Computed values

According to DD-RSH-CAM, a bromine-for-nitrogen substitution (Br_{N}) in hexagonal BN has a trap level E_t − E_v (2+/+) of 2.82 eV, a trap depth E_c − E_t (2+/+) of 3.91 eV, a trap level E_t − E_v (+/0) of 3.23 eV, a trap depth E_c − E_t (+/0) of 3.50 eV, a trap level E_t − E_v (0/2−) of 5.67 eV and a trap depth E_c − E_t (0/2−) of 1.06 eV. According to rev-vdW-DF2, Sb adatom on freestanding monolayer 1T-HfSe2 (remark: its spin or shape changed in this method; such values missed their lab check) has a trap level E_t − E_v (+/0) of 0.37 eV, a trap depth E_c − E_t (+/0) of 0.19 eV and a vacuum-aligned ε(+1/0) of -5.32 eV. According to dielectric-dependent range-separated hybrid r²SCAN, Ta_Mo–V_Se complex in free-standing monolayer 2H-MoSe2 (remark: such values missed their lab check) has a trap level E_t − E_v (0/−) of 0.85 eV, a trap depth E_c − E_t (0/−) of 1.58 eV and a vacuum-aligned ε(0/-1) of -5.13 eV. According to r²SCAN+rVV10, Al adatom on freestanding monolayer 1T-HfS2 (remark: such values missed their lab check) has a trap level E_t − E_v (2+/+) of 0.61 eV, a trap depth E_c − E_t (2+/+) of 1.01 eV and a vacuum-aligned ε(+2/+1) of -6.10 eV. According to HSE, Re-for-W substitution in a suspended 2H Janus WSSe monolayer (remark: a charge is only barely stable; such values missed their lab check) has a trap level E_t − E_v (0/−) of 2.17 eV, a trap depth E_c − E_t (0/−) of 0.07 eV and a vacuum-aligned ε(0/-1) of -3.64 eV. According to r²SCAN with HSE06 band edges, a hafnium-for-gallium substitution (Hf_{Ga}) in CuAu-ordered Ga0.5Al0.5As in P-4m2 (alloy with an ordered atomic arrangement) (remark: spin-orbit coupling matters here, and is left out; less sure for a partly filled d or f shell; this method missed its lab check) has a trap level E_t − E_v (+/0) of 1.45 eV and a trap depth E_c − E_t (+/0) of 0.40 eV. At the r²SCAN+rVV10 with HSE06 band edges + a hydrogenic model with r²SCAN's band mass level, an antimony-for-tellurium substitution (Sb_{Te}) in α-GeTe (remark: spin-orbit coupling matters here, and is left out; this method missed its lab check) shows a trap level E_t − E_v (0/−) of 0.00 eV and a trap depth E_c − E_t (0/−) of 0.72 eV. At the r²SCAN with HSE06 band edges level, Cr on Ta's site in B-Ta2O5 in C2/c (remark: less sure for a partly filled d or f shell; a charge may not be stable; the host's gap is unsure; this method missed its lab check) shows a trap level E_t − E_v (0/−) of 2.04 eV, a trap depth E_c − E_t (0/−) of 2.70 eV, a trap level E_t − E_v (−/2−) of 2.26 eV and a trap depth E_c − E_t (−/2−) of 2.48 eV. According to dielectric-dependent range-separated hybrid r²SCAN, interstitial Mo inside the layer in free-standing monolayer MoS2 (2H) under 2% biaxial tension (remark: such values missed their lab check) has a trap level E_t − E_v (+/0) of 0.57 eV, a trap depth E_c − E_t (+/0) of 1.66 eV and a vacuum-aligned ε(+1/0) of -5.93 eV. At the r²SCAN with HSE06 band edges level, a carbon-for-oxygen substitution (C_{O}) in zircon-type HfSiO4 (remark: the host's gap may be too narrow) shows a trap level E_t − E_v (0/−) of 3.58 eV, a trap depth E_c − E_t (0/−) of 3.67 eV, a trap level E_t − E_v (−/2−) of 4.66 eV and a trap depth E_c − E_t (−/2−) of 2.58 eV. At the r²SCAN with HSE06 band edges level, a rhenium-for-scandium substitution (Re_{Sc}) in ordered Sc0.125Al0.875N in Cm (alloy with an ordered atomic arrangement) (remark: spin-orbit coupling matters here, and is left out; less sure for a partly filled d or f shell; an unsure finite-size correction; the carriers may be the host's own; a charge may not be stable; the host's gap may be too narrow) shows a trap level E_t − E_v (4+/3+) of 0.48 eV and a trap depth E_c − E_t (4+/3+) of 4.87 eV. According to r²SCAN, a vacancy of In in bixbyite In2O3 in Ia-3 (on the In site with 6 O neighbours at a mean 2.19 Å, net spin 1 μB at charge 0 and 0 μB at charge -1) (remark: one charge is never the lowest (negative U); this method missed its lab check) has a trap level E_t − E_v (0/−) of 1.31 eV and a trap depth E_c − E_t (0/−) of 0.35 eV. At the G₀W₀@r²SCAN + r²SCAN relaxation energies level, an arsenic-for-oxygen substitution (As_{O}) in MgO in Fm-3m (remark: an unsure finite-size correction; the host's gap may be too narrow; not converged with the cell's size; not checked against measurements) shows a trap level E_t − E_v (5+/4+) of 1.43 eV and a trap level E_t − E_v (4+/3+) of 1.47 eV. At the dielectric-dependent range-separated hybrid r²SCAN level, the vacancy V_W in free-standing ML 2H-WSe2 (2% tensile biaxial strain) (remark: such values missed their lab check) shows a trap level E_t − E_v (−/2−) of 2.17 eV, a trap depth E_c − E_t (−/2−) of 0.12 eV and a vacuum-aligned ε(-1/-2) of -3.68 eV. According to G₀W₀@r²SCAN + r²SCAN relaxation energies, a hydrogen-for-phosphorus substitution (H_{P}) in zinc-blende AlP (remark: a charge may not be stable; not converged with the cell's size; not checked against measurements) has a trap level E_t − E_v (0/−) of 2.45 eV. According to HISS, an oxygen vacancy (V_{O}) in alpha-quartz SiO2 in P3_221 (M_tot = 1 μ_B at q = +1, M_tot = 0 μ_B at q = 0, metastable state at q = +1) (remark: one charge is never the lowest (negative U); this method missed its lab check) has a trap level E_t − E_v (+/0) of 2.19 eV and a trap depth E_c − E_t (+/0) of 6.78 eV. At the DD-RSH-CAM level, a hydrogen-for-oxygen substitution (H_{O}) in Pb2ZrTiO6 in R3m (Wyckoff 9b, coordination shell 1 × Ti and 1 × Zr, mean distance 2.05 Å) (remark: this method missed its lab check) shows a trap level E_t − E_v (+/0) of 3.10 eV and a trap depth E_c − E_t (+/0) of 1.29 eV. According to G₀W₀@r²SCAN + r²SCAN+rVV10 relaxation energies, interstitial Zn in 2H-WS2 in P63/mmc (remark: a lower state may be missing; not converged with the cell's size; not checked against measurements) has a trap level E_t − E_v (2+/+) of 0.46 eV and a trap level E_t − E_v (+/0) of 0.85 eV. According to HSE, Ga on Ge's site in rutile GeO2 in P42/mnm (in its lowest form at each charge) (remark: not checked against measurements) has a trap level E_t − E_v (0/−) of 0.24 eV, a linear pressure coefficient of ε(0/-1) − E_VBM of -5 meV/GPa and a pressure coefficient of E_C − ε(0/-1) of 58 meV/GPa. According to HISS, a bismuth-for-silicon substitution (Bi_{Si}) in beta-Si3N4 (M_tot = 0 μ_B at q = +1, M_tot = 1 μ_B at q = 0) (remark: one charge is never the lowest (negative U); this method missed its lab check) has a trap level E_t − E_v (+/0) of 2.75 eV and a trap depth E_c − E_t (+/0) of 3.88 eV. According to DD-r²SCAN, vanadium (V, which isn't a vacancy) on Ti's site in anatase TiO2 in I41/amd (in its lowest form at each charge) (remark: not checked against measurements) has a trap level E_t − E_v (0/−) of 3.08 eV, a linear pressure coefficient of ε(0/-1) − E_VBM of 15 meV/GPa and a pressure coefficient of E_C − ε(0/-1) of -16 meV/GPa. At the G₀W₀@r²SCAN + r²SCAN+rVV10 relaxation energies level, a boron-for-tellurium substitution (B_{Te}) in zinc-blende ZnTe (remark: spin-orbit coupling matters here, and is left out; not converged with the cell's size; not checked against measurements) shows a trap level E_t − E_v (−/2−) of 1.29 eV. According to HSE, an interstitial rhodium atom (Rh_{i}) in monoclinic HfO2 (M_tot = 0 μ_B at q = +1, M_tot = 1 μ_B at q = 0) (remark: one charge is never the lowest (negative U)) has a trap level E_t − E_v (+/0) of 4.49 eV and a trap depth E_c − E_t (+/0) of 1.23 eV. At the HSE level, Mg on Y's site in rhombohedral YOF in R-3m (remark: the carriers may be the host's own; a charge may not be stable; the host's gap may be too narrow; not checked against measurements) shows a trap level E_t − E_v (2+/+) of 0.90 eV and a trap depth E_c − E_t (2+/+) of 5.73 eV. At the rev-vdW-DF2 level, intralayer Sn interstitial in free-standing monolayer 1T-SnSe2 (remark: a shallow level, mostly set by the cell's size; depends on the cell's size; the same atoms are lower as another defect; such values missed their lab check) shows a trap level E_t − E_v (2+/+) of -0.16 eV, a trap depth E_c − E_t (2+/+) of 0.87 eV and a vacuum-aligned ε(+2/+1) of -6.33 eV. According to DD-r²SCAN, Zn on Si's site in Si2N2O in Cmc21 (in its lowest form at each charge) (remark: not checked against measurements) has a trap level E_t − E_v (0/−) of 2.14 eV, a linear pressure coefficient of ε(0/-1) − E_VBM of 16 meV/GPa and a pressure coefficient of E_C − ε(0/-1) of 47 meV/GPa. According to dielectric-dependent range-separated hybrid r²SCAN, Cr on Zr's site in free-standing monolayer 1T-ZrS2 (remark: a shallow level, mostly set by the cell's size; depends on the cell's size; one charge is never the lowest in HSE06 (negative U); such values missed their lab check) has a trap level E_t − E_v (0/−) of 0.63 eV, a trap depth E_c − E_t (0/−) of 2.23 eV and a vacuum-aligned ε(0/-1) of -6.88 eV. At the DD-r²SCAN level, a vacancy of Zn in wurtzite ZnO in P63mc (in its lowest form at each charge) (remark: not checked against measurements) shows a trap level E_t − E_v (0/−) of 1.25 eV, a linear pressure coefficient of ε(0/-1) − E_VBM of -13 meV/GPa and a pressure coefficient of E_C − ε(0/-1) of 29 meV/GPa. According to r²SCAN with HSE06 band edges, an interstitial chromium atom (Cr_{i}) in 3C-SiC (remark: a lower state may be missing; less sure for a partly filled d or f shell; an unsure finite-size correction) has a trap level E_t − E_v (3+/2+) of 0.40 eV and a trap depth E_c − E_t (3+/2+) of 1.82 eV. According to HISS, the complex formed by a substitutional gallium dopant and an interstitial carbon atom (Ga_{Si}–C_{i}) in diamond cubic Si (M_tot = 1 μ_B at q = 0, M_tot = 0 μ_B at q = -1, metastable state at q = 0) (remark: this method missed its lab check) has a trap level E_t − E_v (0/−) of 0.89 eV and a trap depth E_c − E_t (0/−) of 0.53 eV. At the r²SCAN+rVV10 level, an adatom of Hf on free-standing monolayer InSe (remark: such values missed their lab check) shows a trap level E_t − E_v (2+/+) of 0.22 eV, a trap depth E_c − E_t (2+/+) of 1.85 eV and a vacuum-aligned ε(+2/+1) of -6.05 eV. According to r²SCAN with HSE06 band edges + a hydrogenic model with r²SCAN's band mass, a fluorine-for-silicon substitution (F_{Si}) in beta-MoSi2 (remark: an unsure finite-size correction; a charge may not be stable; a less sure level; this method missed its lab check) has a trap level E_t − E_v (2−/3−) of 0.02 eV and a trap depth E_c − E_t (2−/3−) of 0.52 eV.